Computed values

At the DFT (PBEsol) level, Pt2Co5Rh3Ni6 in C2 shows a density of states N(E) averaged over approximately E_F ± 0.4 eV of 1.319 states/eV per atom, a spin polarisation near the Fermi level of -38.65 %, a maximum spin magnetic moment on a single atom of 1.893 μ_B and an E_mix (ref. PtCo4Ni3 and PtRh4Ni3, both Pmm2) of 6.054 meV atom⁻¹.